a 5-atom Zn cluster on W(110), with half a layer of O in threefold hollows (2×1), lowest flat-lying form | r2SCAN+rVV10 (remark: the flat form isn't level) | shortest Zn-Zn distance in the cluster: 2.52 angstrom | nearest-neighbor distance to a surface O atom: 2.28 angstrom | net Bader charge of the cluster: 0.76 e | total Hirshfeld spin moment of the cluster: 0.0 μB | adhesion energy from a single-point free-cluster reference at the supported geometry (positive if bound): 6.10 eV
amorphous InGaO_x (In/Ga = 1/5), O atom (bonded to 3 Ga; 2.72 Å from the defect) at interstitial H (charge +1; as a hydroxyl; nearest metals Ga at 2.4 Å, Ga at 2.5 Å, Ga at 2.6 Å, In at 2.8 Å and Ga at 2.8 Å) | LAK on r2SCAN geometries (remark: such values missed their lab check; a learned potential made the glass) | ¹⁷O quadrupole coupling constant (C_Q): 5.23 MHz
free-standing ZrO₂ slab (parent phase: polar orthorhombic Pca21, orientation: (100), cation layers: 6), polarization along c, 1×2 in-plane cell, no adsorbates, 1 Hf-for-Zr substitutions per 51 Å² cell, dopants one cation layer below the surface | one-shot HSE06 on r2SCAN+rVV10 orbitals and geometries (remark: not checked against measurements; the doped film is only metastable; the k-mesh can miss a band edge) | ionisation energy at the face closer to the dopants: 8.33 eV | ionisation energy of the far face: 8.34 eV | electron affinity χ on the dopant side: 3.12 eV | E_vac − E_CBM at the far surface: 3.14 eV | calculated electronic band gap (counting any surface states): 5.2 eV
hexagonal wurtzite GaN having Mg on 18.8% of its cation sites and compensating vacancies on 6.25% of its N sites, stress-free, one Ga₃₉Mg₉N₄₅ SQS, homogeneous ferroelectric reversal along the path through the layered-hexagonal nonpolar reference | r2SCAN meta-GGA (remark: not checked against measurements; a structure wasn't relaxed in its final electronic state; a structure has almost no gap, so the k-mesh may be too coarse) | energy barrier for polarization reversal: 329.2 meV per formula unit | ΔE between final and initial polarization states, E_final − E_initial, with dopants kept on their original sites: 4.8 meV per formula unit
non-crystalline In–Ga–Zn oxide with [In]:[Ga]:[Zn] = 5:1:6, In atom (neighbours O at 2.04, 2.08, 2.14, 2.20 and 2.27 Å; nearest metal Zn at 3.19 Å; 5.29 Å from the defect) at an O vacancy (charge +1; the missing O was bonded to 2 In and 2 Zn; nearest metals Zn at 2.1 Å, In at 2.1 Å, Zn at 2.2 Å, In at 2.3 Å and Ga at 3.7 Å) | HSE06 on r2SCAN geometries (remark: not checked against measurements; a learned potential made the glass; the structure isn't a minimum in HSE06; it may ionize in a larger cell; this method's Ga and In couplings were 30 to 70% too small in two measured radicals; the isotropic part lacks core polarization; this form is never the stable one in HSE06) | isotropic hyperfine parameter a for In-115: 85.0 MHz | smallest-magnitude principal value of the ¹¹⁵In hyperfine tensor: 84.0 MHz | principal ¹¹⁵In hyperfine coupling constant of intermediate magnitude: 84.0 MHz | A_max(¹¹⁵In) (hyperfine principal value of largest magnitude): 88.0 MHz
surface reaction CH₃F_ads → CH₃_ads + F_ads on RuAl(110), Al/Ru termination | rev-vdW-DF2 (remark: the saddle is mainly another motion than the bond's breaking; further bonds break past the saddle) | dTS(C-F), breaking bond: 1.40 angstrom | imaginary frequency of the transition state (magnitude, rigid slab): 939 cm⁻¹ | q_ads(TS), net Bader charge: -0.22 e | ZPE correction to Ea,fwd: -0.16 eV
regular C-C bond with added H and OH near the interface of SiO2 on the polar faces of 4H-SiC (model 4), depth 1.1 Å in the 4H-SiC, SiO₂ on Si-face (0001), interface 1 | HISS (remark: one site in one model; a lower structure may be missing; the defect moves or rebonds away from this site; a nearby site is lower; a lower state of another sort isn't counted; its depth differs with its charge; the same calculation in HSE06 missed its lab check) | E(+2/+1) − EV in terms of the 4H-SiC valence band edge: 1.24 eV
thermal ALD of Mo on Mo(110) from Mo(PhMe)2, then O2, then H2, doses: 10 Pa for 2 s then 100 Pa for 10 s then 100 Pa for 10 s, with 5 s purges | a mean-field microkinetic model on r2SCAN+rVV10//rev-vdW-DF2 (worse than guessing on published processes) (remark: this model missed its lab check; depends on steps whose barriers are unknown; the model has no sink for the precursor's carbon, so any that stays limits growth; saturation is unsure, as dense layers rebuild the surface; self-limited growth) | net Mo growth per cycle at 400 °C: 1.0 atoms/nm²